Formula, Symmetry, Theory, Density of states within about 0.4 eV of the Fermi level [states/eV per atom], Largest spin moment on one atom [μB]
Mo2InGaO6, Pm, DFT-LDA, 0.627, 1.739